We ran harmonic transition-state theory on RPBE//rev-vdW-DF2 on CO dissociation (CO* → C* + O*) on Mo(110) with atomic iodine preadsorbed at 6.2 nm⁻² (1.12 nm² cell) (remark: the barrier may be too high, as the path starts above the reactants' lowest state; any barrier to entering the layer is left out) and found that its log10 γ (reaction probability per gas-phase collision with the surface, no blocking by the layer, 300 °C) is -7.9.
We ran harmonic transition-state theory on rev-vdW-DF2 on HCOOH(ads) → HCOO(ads) + H(ads) on Ru(10$\bar{1}$5) with 1.2 nm⁻² of preadsorbed 2,3-dimethylbutadiene (1.69 nm² cell, dmbd: 2,3-dimethylbutadiene) (remark: this method missed its lab check on clean surfaces' barriers; any barrier to entering the layer is left out) and found that its log10 γ (reaction probability per gas-phase collision with the surface, no blocking by the layer, 300 °C) is 0.0.
We ran harmonic transition-state theory on rev-vdW-DF2 on the reaction N2H4* → 2 NH2* on Ir(111) precovered with 3.1 acac per nm² (1.61 nm² cell, acac: acetylacetonate) (remark: this method missed its lab check on clean surfaces' barriers; the layer has a lower arrangement that the search missed; the search may have missed a lower arrangement of the layer; any barrier to entering the layer is left out) and found that its log10 γ (reaction probability per gas-phase collision with the surface, no blocking by the layer, 300 °C) is 0.0.
When the reaction Rh(EtCp)(chd)* → Rh(cyclo[CH2CHCHCHCHCH])(EtCp)* + H* on Rh(211) precovered with 7.9 O per nm² (1.78 nm² cell, chd: 1,3-cyclohexadiene) is calculated with harmonic transition-state theory on r2SCAN+rVV10//rev-vdW-DF2 (remark: the same calculation in rev-vdW-DF2 missed its lab check on clean surfaces' barriers; the layer rearranges into a higher form than its reference, and a lower one may exist; the slab's lower magnetic state isn't used; may be too fast, as any rise to the separated fragments isn't counted), the log10 γ (reaction probability per gas-phase collision with the surface, no blocking by the layer, 300 °C) is 0.0.